Computed values

According to r²SCAN, an In atom (neighbours O at 2.06, 2.12, 2.17, 2.19, 2.30 and 2.45 Å; nearest metal In at 3.16 Å; 5.32 Å from the defect) at an O vacancy (charge +1; the missing O was bonded to 2 In and 1 Ga; nearest metals In at 2.0 Å, Ga at 3.1 Å, In at 3.1 Å, Ga at 3.2 Å and Ga at 3.2 Å) in amorphous In-Ga oxide (In:Ga = 1:1) (remark: a learned potential made the glass; this form is never the stable one in HSE06) has a s-projected atomic spin population (PAW sphere) of 0.002 electrons, a p-orbital spin population in the atom's PAW sphere of 0.000 electrons and a net spin of d character in the atom's projector augmented-wave sphere of 0.000 electrons.
At the PBEsol level, the band of the symmetric Si-H stretch of SiH3 bonded to Si (one mode per cell) at the reacting site after the step Si2H6(g) → SiH3* + SiH3* (at neighbouring atoms of two dimers in one row (bare Si and bare Ge)) on otherwise H-covered Si(001)-2×1 (2.4 nm² cell) (remark: not checked against measurements; the product may have lower forms) shows an integrated IR absorption intensity per cell, polarised along the surface normal of 12 km/mol.
At the r²SCAN level, Ga at the Si position (Ga_Si) in disilicon dinitride oxide (space group Cmc2_1) shows an unpaired electron number in the q = 0 state of 1, an unpaired electron number in the q = -1 state of 0.0 and an unpaired electron number in the q = -3 state of 0.0.
At the rev-vdW-DF2 level, an adatom of Se on free-standing monolayer 2H-MoTe2 (remark: not checked against measurements) shows a binding energy of the free neutral atom to the sheet (positive if bound) of 1.85 eV.